Computed values

[PBEsol] Ba2SrMgSe4 (space group P2/m): harmonic mean of the directional hole effective masses = 0.383 m₀
[HISS] Ca2Pd4SnGeSi2 (space group P4mm), 2 + 2 superlattice: mean atomic volume = 18.9 Å^3/atom
[PBEsol] AuAlZn (space group P4/mmm), 2 + 2 superlattice: ΔH_f = -0.28 eV per atom
[EAM (force field)] AgAu (space group Pmma), 1 + 1 superlattice: G_Hill = 33.39 GPa, E_VRH = 92.39 GPa, Poisson's ratio (Hill) = 0.384, polycrystalline longitudinal sound velocity = 3.431 km/s, transverse sound velocity v_t of the polycrystalline aggregate = 1.491 km/s, θ_D from elastic constants = 195.6 K
[PBEsol] Ba₄CuAuAs₂ (space group P4/mmm), 1 + 1 superlattice: ΔH_f = -0.75 eV per atom
[LDA] InSb₂Se, two-dimensional (2D) nanosheet, two layers, turned 180°, Sb over Se: density of electronic states g(E) within roughly 0.2 eV on either side of the Fermi level = 0.417 states/eV per atom
[HSE06] CrMoP2 (space group P-3m1), 1 + 1 superlattice: density of electronic states g(E) within roughly 0.4 eV on either side of the Fermi level = 0.322 states/eV per atom, G_Hill = 170.8 GPa, E_VRH = 410.2 GPa, maximum zone-centre phonon frequency ω_max of the modelled cell = 467.1 cm^-1, Poisson's ratio (Hill) = 0.201, polycrystalline longitudinal sound velocity = 8.251 km/s
[PET-OMat-S+D3(BJ) (machine-learned potential)] wurtzite mercuric telluride (space group P6₃mc): elastic constant C44 = 11.04 GPa, Poisson's ratio (Hill) = 0.357, polycrystalline longitudinal sound velocity = 2.743 km/s, transverse sound velocity v_t of the polycrystalline aggregate = 1.295 km/s, θ_D from elastic constants = 132.4 K [experiment: HgTe (F-43m): Poisson's ratio 0.35 (290 K, Hill average from single-crystal stiffnesses), longitudinal speed of sound 2.76 km/s (298 K); HgTe (sphalerite, F-43m): Debye temperature 142 K (0 K)]
[LDA] cubic barium tin oxide (space group Pm-3m) (remark: doubtful: it includes the strain energy of another functional's geometry): ΔH_f = -2.54 eV per atom
[r2SCAN] MgY3C (space group Pm-3m): lattice parameter a = 4.993 Å, ρ_calc = 4.041 g/cm3, ⟨d_NN⟩ = 2.704 Å, average distance between Mg and its 12 nearest neighbours = 3.531 Å
[TM] MgCoPtIn (space group P4/mmm), 1 + 1 superlattice (remark: doubtful: it includes the strain energy of another functional's geometry): ΔH_f = -0.27 eV per atom
[r²SCAN+rVV10] TaNb₃Co₂Ni₂ (space group Cm), 2 + 2 superlattice: ΔH_f = -0.04 eV per atom
[HSE06] Ca₄LaLuGe₂N₂ (space group P4/mmm), 1 + 1 superlattice: theoretical electronic band gap = 0.00 eV
[r²SCAN+D4] Cd₃MgSe₂S₂ (space group R3m), 2 + 2 superlattice: theoretical electronic band gap = 1.41 eV
[SCAN] TaTiSi₂ (space group P2₁/m), 4 + 4 superlattice: density of electronic states g(E) within roughly 0.4 eV on either side of the Fermi level = 0.477 states/eV per atom
[r2SCAN] ZrIr₂Sn (space group Cmcm): mean atomic volume = 18.0 Å^3/atom
[rMS-RPBEl] Ti₂Fe₂Ir₂AlGa (space group P-4m2), 2 + 2 superlattice: mean atomic volume = 13.3 Å^3/atom
[RPA@r²SCAN] MoPt2 (space group Immm): ΔH_f = -0.40 eV per atom
[OFR2] Au₃GaTe₄ (space group I-42m) (remark: doubtful: it includes the strain energy of another functional's geometry): ΔH_f = -0.10 eV per atom
[PET-OMat-S (machine-learned potential)] Ta₄W₂TiAl (space group P4/mmm), 1 + 1 superlattice: bulk modulus = 184 GPa
[r2SCAN] Ga₂In₂PAs₃ (space group Pmm2): mean atomic volume = 24.8 Å^3/atom
[PBEsol+DMFT] Mg₂ZrTiO₆ (space group R3), 1 + 1 superlattice: maximum PM-phase persistent d-shell moment = 0.000 μ_B, largest instantaneous d-shell magnetic moment = 1.158 μ_B
[MACE-MPA-0 (machine-learned potential)] Ti₂MoCo (space group P4/mmm): bulk modulus = 160 GPa
[MACE-MPA-0 (machine-learned potential)] CuPtAl₃ (space group P2/c), 2 + 2 superlattice: mean atomic volume = 15.5 Å^3/atom